Computed values

reaction Ni(EtCp)2* → Ni(cyclo[C(CHCH3)CHCHCHCH])(EtCp)* + H* on Ni/Si-terminated NiSi(111) precovered with 2.6 H per nm², in-plane cell area 1.54 nm² by harmonic transition-state theory on r²SCAN+rVV10//rev-vdW-DF2 (remark: the same calculation in rev-vdW-DF2 missed its lab check on clean surfaces' barriers; may be too fast, as any rise to the separated fragments isn't counted) -> decadic logarithm of the forward rate coefficient in s⁻¹ at 200 °C 4.5, decadic logarithm of the forward rate coefficient in s⁻¹ at 300 °C 6.1, decadic logarithm of the forward rate coefficient in s⁻¹ at 400 °C 7.2
interstitial O near the a-Al2O3/a-InGa3Zn2O8 interface, 2.4 Å deep in the a-Al2O3 layer measured from interface 1, with bonds to 3 Al and 1 O when charged 0, and to 4 Al when charged -2 by HISS (remark: one site in one model; a metastable level in HSE06; the same calculation in HSE06 missed its lab check) -> ε(0/-1) − E_VBM, a-InGa3Zn2O8 3.29 eV, ε(-1/-2) − E_VBM, a-InGa3Zn2O8 2.62 eV
TiSi2 (space group Fddd), C54 structure, axes b < a < c, in uniaxial strain normal to (010), lateral lattice held by RPBE -> true stress at 1.2% tensile strain 3.47 GPa, true stress at 3% tensile strain 8.09 GPa, true stress at 6% tensile strain 14.4 GPa, true stress at 9% tensile strain 19.2 GPa, true stress at 12% tensile strain 22.8 GPa, true stress at 15% tensile strain 25.1 GPa
a-InGaZnO (In:Ga:Zn = 2:3:1), O atom (bonded to 1 In and 2 Ga; 2.76 Å from the defect) at an O vacancy holding one H (charge +1; as H on metal; the missing O was bonded to 2 Ga and 1 Zn; nearest metals Ga at 1.7 Å, Zn at 2.2 Å, Ga at 2.2 Å, Zn at 2.8 Å and Ga at 3.2 Å) by DFT (r2SCAN) (remark: not checked against measurements; a learned potential made the glass; includes a lasting rearrangement of the glass; without the cell's charged background, about 0.2 eV higher per unit of positive charge; with the core hole its sign may differ) -> initial-state O 1s binding energy relative to the average for oxygen in the defect-free film 0.34 eV, initial-state chemical shift of the O 1s XPS binding energy from the same atom's defect-free value 0.14 eV
gas-phase oxidative addition Ru(Me-amd)2(CO) + SiH2Cl2 → Ru(Me-amd)2(SiH2Cl)Cl(CO), Me-amd: N,N'-dimethylacetamidinate by ωB97M-V//ωB97X-D3(BJ) (remark: this method missed its lab check on transition metals' reaction enthalpies; a species has a lower, rearranged form; the bond is only partly broken in the product) -> 298 K reaction enthalpy -46.4 kJ mol⁻¹, ΔrG(100 °C, 1 bar) 31.1 kJ mol⁻¹, ΔrG(200 °C, 1 bar) 50.7 kJ mol⁻¹, ΔrG(300 °C, 1 bar) 70.0 kJ mol⁻¹, ΔrG(400 °C, 1 bar) 88.9 kJ mol⁻¹
Ni4 cluster adsorbed on clean TiC(100), lowest-energy geometry found, no chemical reaction with the support by RPBE (remark: the same calculation in r2SCAN+rVV10 missed its lab check) -> cluster binding energy per atom vs. separated adatoms on the surface (positive = bound) 0.60 eV, adatom detachment energy (one atom, final state an isolated adatom) 1.17 eV, formation energy per atom relative to the bulk metal 0.71 eV, mean adsorption energy per atom relative to free atoms (positive = exothermic) 3.43 eV, E_frag (2 + 2 atoms, fragments adsorbed) 1.13 eV
a-InGaZnO (In:Ga:Zn = 5:1:3), O atom (bonded to 2 In and 2 Zn; 2.98 Å from the defect) at an O vacancy holding one H (charge -1; as H on metal; the missing O was bonded to 3 In and 1 Zn; nearest metals In at 2.0 Å, In at 2.0 Å, Zn at 2.3 Å, In at 2.5 Å and In at 3.7 Å) by HSE06 on r²SCAN geometries (remark: such values missed their lab check; a learned potential made the glass; it may ionize in a larger cell; metals trap two of the electrons, and in HSE06 such forms are almost never as stable as charge +1) -> ¹⁷O QCC (C_Q) 2.15 MHz
diamond cubic Si, Bi_Si-Si_i associate, ground-state configuration in each charge state by hybrid DFT (HSE06) -> thermodynamic transition level ε(+1/0) relative to the valence band maximum at a hydrostatic volumetric strain of -1.5% 0.618 eV, thermodynamic transition level ε(+1/0) relative to the valence band maximum at a hydrostatic volumetric strain of +1.5% 0.609 eV, charge transition level ε(+1/0) relative to the VBM at -2% biaxial strain in the (001) plane, most favorable defect orientation 0.090 eV, charge transition level ε(+1/0) relative to the VBM at +2% biaxial strain in the (001) plane, most favorable defect orientation 0.213 eV, (+1/0) charge transition level above the VBM at -1% strain under uniaxial stress along [110], most favorable defect orientation 0.467 eV, (+1/0) charge transition level above the VBM at +1% strain under uniaxial stress along [110], most favorable defect orientation 0.502 eV
α-cristobalite SiO2(101) slab bearing 4.9 single silanols (≡Si-OH) per square nanometer of surface, band of the umbrella of CH3 bonded to C (one mode per cell) at the reacting site before the step O-Hf(NEtMe)(OH)2* + H2O → O-Hf(OH)3* + HNEtMe (earlier: Hf(NEtMe)4 binds at O-H and loses NEtMe as HNEtMe, then H2O replaces the grafted group's NEtMe with OH, releasing HNEtMe (twice)), in-plane cell area of 1.6 nm² by r²SCAN+rVV10 (remark: not checked against measurements) -> IR intensity per cell with the field normal to the surface 0.1 km/mol
reaction Ir(CH2CHCH2)(CO)3(g) + 19/4 O2(g) → Ir(s) + 6 CO2(g) + 2 H2(g) + 1/2 H2O(g) by rev-vdW-DF2 (remark: this method missed its lab check, putting depositions too far uphill) -> reaction energy from total electronic energies -20.84 eV, free energy of reaction, ΔGr, at 200 °C and a partial pressure of 1 bar for each gas -22.22 eV, free energy of reaction, ΔGr, at 300 °C and a partial pressure of 1 bar for each gas -22.46 eV, free energy of reaction, ΔGr, at 400 °C and a partial pressure of 1 bar for each gas -22.72 eV
CH3CH2I* → CH3CHI* + H* on Mo(110) already carrying 4.5 × 10¹⁴ N(CH3)2/cm², in-plane cell area 1.12 nm² by optB88-vdW//rev-vdW-DF2 (remark: the same calculation in rev-vdW-DF2 missed its lab check on clean surfaces' barriers; the program warned about an electronic state; the layer rearranges into a higher form than its reference, and a lower one may exist; a reactant or product has no intact minimum; further bonds break past the saddle) -> forward activation barrier from the adsorbed reactant 2.03 eV
monoclinic ZrO2 (space group P2_1/c), interstitial silver (Ag_i) diffusion, path: the lowest for long-range travel, charge +2 by DFT-PBEsol (remark: a rival form or path lies close; the supercell may bias an open shell's anisotropy; not checked against measurements) -> lowest eigenvalue of the saddle-point elastic dipole tensor relative to the orientation-averaged ground state (positive for lattice expansion) 9.6 eV, intermediate principal component of the activation elastic dipole, saddle point minus orientation-averaged ground state (positive if it expands the crystal) 11.3 eV, largest principal value of the saddle-point elastic dipole tensor relative to the orientationally averaged ground-state dipole tensor (positive for lattice expansion) 19.3 eV
cubic diamond (C), As_C-Be_C associate, charge 0, spin 1/2, about C3v symmetry, nucleus: Be with 3 C at 1.62 Å and 1 As at 1.89 Å, part of the defect, 1.89 Å from the atom with the most spin by PBEsol on HSE06 geometries -> A_iso(⁹Be) -53.0 MHz, dipolar hyperfine coupling constant T of ⁹Be (A∥ = a_iso + 2T) -1.36 MHz, beryllium-9 nuclear quadrupole coupling constant (NQCC) 2.08 MHz, local spin population from Voronoi analysis 0.125 electrons
dissociation of adsorbed MoBr3 into MoBr2* and Br* on Si-terminated Mo5Si3(110) by r²SCAN+rVV10//rev-vdW-DF2 (remark: this method puts whole depositions too far uphill) -> reaction energy with each species adsorbed separately -0.41 eV
surface reaction SiF2I2(a) → SiFI2(a) + F(a) on the Si termination of HfSi(210) (unit cell axes b < c < a) by harmonic transition-state theory on r²SCAN+rVV10//rev-vdW-DF2 (remark: the same calculation in rev-vdW-DF2 missed its lab check on barriers; it probably has a faster way to split) -> log10 of the reverse rate constant in s⁻¹ at 300 °C, per site at unit coverages -3.3, log10 of the reactive uptake coefficient per gas-surface collision at T = 300 °C 0.0
Ge-H bond cleavage of cluster Ge(SiH3)3-H (SiGe model) by acid hydrolysis, H3O⁺(aq), explicit solvation by 3 extra waters, 1 molar etchant, direct channel, not via an adduct by ωB97M-V/SMD//B3LYP-D4 (remark: this method missed its lab check; ωB97M-V's barriers for Ge and SiGe are far above those from measured etch rates) -> ΔG‡ component at 25 °C from the electronic energy in vacuum 63.9 kJ mol⁻¹, solvation contribution to the Gibbs free energy of activation (implicit solvent, 25 °C) 35.6 kJ mol⁻¹, ZPE correction to the activation free energy at 25 °C -0.8 kJ mol⁻¹, ΔH‡_thermal (25 °C, excl. ZPE) 1.3 kJ mol⁻¹, entropic component of the activation free energy (−TΔS, 25 °C) 51.0 kJ mol⁻¹
nitrogen dangling bond with three Ga neighbours plus an added F atom, near the interface of SiO2 grown on the polar faces of GaN, distance from interface 2 1.1 Å, within GaN, (000-1) N-face in contact with SiO2 by hybrid DFT (HSE06) (remark: one site in one model; the passivant doesn't stay bonded at the defect; the defect moves or rebonds away from this site) -> net spin magnetic moment in charge state -2 0.00 μB, d(F–Si), shortest bond of the F atom, q = -2 1.729 Å, IAO atomic charge of F for the defect in charge state -2 -0.54 e
CH3C(CH2)OH(ads) → CH3C(CH)OH(ads) + H(ads) on Al/Cu-terminated η2-CuAl(001) in the b < c < a axis setting by optB88-vdW//rev-vdW-DF2 (remark: the same calculation in rev-vdW-DF2 missed its lab check) -> forward activation barrier from the adsorbed reactant 1.58 eV, saddle-point energy with respect to the gaseous reactant -0.28 eV
amorphous In-Ga-Zn oxide (In:Ga:Zn = 2:1:3), O atom (bonded to 2 In and 2 Zn; 2.98 Å from the defect) at an O vacancy (charge 0; the missing O was bonded to 2 In and 1 Zn; nearest metals In at 2.0 Å, Zn at 2.3 Å, In at 2.6 Å, Zn at 2.6 Å and In at 3.0 Å) by HSE06 on r²SCAN geometries (remark: such values missed their lab check; a learned potential made the glass; it may ionize in a larger cell) -> ¹⁷O QCC (C_Q) 3.56 MHz
the reaction Rh(EtCp)(chd)* → Rh(chd)* + (EtCp)* on Rh(211) precovered with 7.3 CO per nm², 1.78 nm² cell, chd: 1,3-cyclohexadiene by harmonic transition-state theory on optB88-vdW//rev-vdW-DF2 (remark: the same calculation in rev-vdW-DF2 missed its lab check on clean surfaces' barriers; the barrier may be far too high, as the path may not begin at the reactant's lowest pose; a lower path may have been missed; may be too fast, as any rise to the separated fragments isn't counted) -> decadic logarithm of the forward rate coefficient in s⁻¹ at 200 °C -7.7, decadic logarithm of the forward rate coefficient in s⁻¹ at 300 °C -4.3, decadic logarithm of the forward rate coefficient in s⁻¹ at 400 °C -1.9, common logarithm of the reaction probability per surface collision from the gas phase at 300 °C, layer blocking not included 0.0
amorphous indium zinc oxide with an atomic In:Zn ratio of 1:2, O atom (bonded to 1 In and 3 Zn; 3.77 Å from the defect) at an O vacancy holding one H (charge -1; as H on metal; the missing O was bonded to 2 In and 2 Zn; nearest metals Zn at 1.9 Å, In at 1.9 Å, Zn at 2.4 Å, In at 2.6 Å and Zn at 3.0 Å) by HSE06 on r²SCAN geometries (remark: such values missed their lab check; a learned potential made the glass; it may ionize in a larger cell; metals trap two of the electrons, and in HSE06 such forms are almost never as stable as charge +1) -> ¹⁷O QCC (C_Q) -2.60 MHz
(Zr, Li)-codoped rock-salt MgO (1 Zr and 2 Li replacing Mg, 16 formula units), lowest-energy configuration found, zero stress, space group Cm, pseudocubic axes with a ≤ b ≤ c by r²SCAN+rVV10 (remark: not checked against measurements; includes local shifts around the defects) -> mean polar displacement Δ_Mg along a 0.004 Å, average b-axis polar displacement of magnesium atoms 0.000 Å, mean Mg polar displacement ⟨uc⟩ 0.005 Å, ionic polarization P_ion (nominal charges) 0.9 μC cm⁻²
O3 on acac-precovered Ru(10-15) (1.8 acac/nm²), 1.69 nm² cell, acac: acetylacetonate by r²SCAN+rVV10//rev-vdW-DF2 (remark: the same calculation in rev-vdW-DF2 missed its lab check on clean surfaces; the program warned about an electronic state; includes a transfer of charge that depends on the cell, and is probably overstated; an adsorbed state may be short-lived; only a state on top of the layer, and a chemisorbed one may have been missed; it may split as it lands) -> ΔE_ads (negative for stable adsorption) -0.87 eV
Al(CH3)3 adsorbed on the Cl-precovered (7.8 nm⁻²), Al/Ir-terminated IrAl(110) surface, in-plane cell area 1.02 nm² by rev-vdW-DF2 (remark: the layer rearranges into a higher form than its reference, and a lower one may exist; it may split as it lands) -> Bader net charge Q_ads 0.53 e, adsorption-induced work function change -0.18 eV, highest adsorbate normal-mode frequency (harmonic approximation) 3055 cm⁻¹
hexagonal WC (space group P-6m2), structure type WC, tensile axis ∥ [0001], other σij = 0 by DFT (r2SCAN) -> true stress at 1% tensile strain 9.15 GPa, true stress at 2.5% tensile strain 22.1 GPa, true stress at 5% tensile strain 41.4 GPa, true stress at 7.5% tensile strain 57.8 GPa, true stress at 10% tensile strain 71.8 GPa, true stress at 12.5% tensile strain 83.7 GPa
a-InGaZnO (In:Ga:Zn = 2:1:2), H atom (neighbours Zn at 1.67 Å (which has 3 O), Zn at 1.68 Å (4 O); nearest O at 2.56 and 2.63 Å) at interstitial H (charge -1; as H on metal; nearest metals Zn at 1.7 Å, Zn at 1.7 Å, In at 3.2 Å, In at 3.2 Å and Zn at 3.5 Å) by DFT (r2SCAN) (remark: such values missed their lab check, which had only other elements; a learned potential made the glass; usually not the lowest form at this charge; the sign means little, as η is near 1) -> ²H NMR quadrupolar coupling parameter C_Q 0.044 MHz, asymmetry parameter of the nuclear quadrupole interaction 0.94
clean m-HfO2(001), O atom (in C6H15O3Si; bonded to C and Si, and to Hf of the surface; O-C 1.45 Å, O-Si 1.63 Å, O-surface Hf 2.68 Å) of reacted Si(OEt)4 (split into C6H15O3Si (on Hf and O) and C2H5O (on Hf)), areal coverage of 0.95 per square nanometer by HSE06 ΔSCF on r²SCAN+rVV10 geometries (remark: its lab check passed, but had no case like this; the surface is metastable, as it has a lower form; other products may be lower) -> binding energy Eb of the oxygen 1s level with respect to the vacuum level of the surface without adsorbates (calibrated to one measured line) 538.76 eV, O 1s relative binding energy (substrate line set to zero) 2.71 eV
4H-SiC (space group P63mc), P on C's site next to a vacancy of C, on the hexagonal site of C and the hexagonal site of C, net spin 1 μB at charge 0 and 0 μB at charge -1 by DD-r²SCAN (remark: one charge is never the lowest (negative U); such values missed their lab check) -> vertical luminescence energy for conduction-band electron capture, initial defect charge 0 0.44 eV, vertical photoionization energy for electron emission from charge state -1 1.82 eV, vertical emission energy for radiative capture of a hole by the defect in charge state -1 1.69 eV, vertical excitation energy from the VBM to the defect level, initial charge state 0 3.06 eV
aqueous [WO(H2PO4)(OH)2(H2O)2] complex, distorted octahedral, doublet, ligand bound by 1 phosphoryl O, protonated at phosphoryl O ×2; ligand, in any protonation state: phosphate by ωB97M-V/SMD//B3LYP-D4 with no outer waters -> W spin population 0.96
a-InGaZnO (In:Ga:Zn = 3:2:1), O atom (bonded to 3 In and 1 Zn; 3.71 Å from the defect) at interstitial H (charge -1; as a hydroxyl; nearest metals In at 2.6 Å, Ga at 2.6 Å, In at 2.6 Å, In at 2.6 Å and Ga at 2.9 Å) by DFT (r2SCAN) (remark: not checked against measurements; a learned potential made the glass; it may ionize in a larger cell; metals trap two of the electrons, and in HSE06 such forms are almost never as stable as charge +1; without the cell's charged background, about 0.2 eV higher per unit of positive charge; with the core hole its sign may differ) -> initial-state O 1s binding energy relative to the average for oxygen in the defect-free film 0.23 eV, initial-state chemical shift of the O 1s XPS binding energy from the same atom's defect-free value -0.03 eV
amorphous indium gallium oxide with an atomic In:Ga ratio of 2:1, Ga atom (neighbours O at 1.87, 1.88 and 1.91 Å; H at 1.55 Å; nearest metal Ga at 3.17 Å; 1.56 Å from the defect) at an O vacancy holding one H (charge +1; as H on metal; the missing O was bonded to 2 In and 2 Ga; nearest metals Ga at 1.8 Å, Ga at 2.6 Å, In at 2.7 Å, Ga at 3.5 Å and Ga at 3.5 Å) by HSE06 on r²SCAN geometries (remark: such values missed their lab check; a learned potential made the glass; includes a lasting rearrangement of the glass) -> C_Q (e²qQ/h) of ⁷¹Ga -24.7 MHz, asymmetry parameter of the nuclear quadrupole interaction 0.71
H-passivated Ge(111), neutral Al atom on Ge's site, A = 1.25 nm² per surface cell by HSE06-D3(BJ)//r²SCAN+rVV10 (remark: r2SCAN+rVV10 missed its lab check) -> segregation energy from the eighth atomic layer to the top atomic layer (negative if favourable) 0.14 eV, energy change on moving the substituent from the eighth atomic layer to the second (negative if favourable) 0.09 eV, segregation energy to the third atomic layer, referenced to the eighth layer (negative if favorable) 0.02 eV, segregation energy to the fourth atomic layer, referenced to the eighth layer (negative if favorable) 0.03 eV, 8th-to-top-layer segregation energy including loss of the site's H as ½ H2(g), negative if favoured 0.19 eV